Simulation summary

formula; symmetry; system; method; remark; result
monoclinic ZrO2; P21/c; vacancy of O next to interstitial H; HSE; the atom fills the vacancy; "metastable (2+/1+) defect level above the top of the valence band 1.25 eV; metastable (2+/1+) defect level below the bottom of the conduction band 3.95 eV"
SrMo0.5Cr0.5O4; I41/a; random alloy; r²SCAN; -; "alloy formation energy relative to the end members 4.7 meV atom⁻¹; enthalpic interaction parameter 0.113 eV per shared site; D_calc 4.37 g/cm3; relative volume of mixing ΔV_mix/V_Vegard 0.3 %"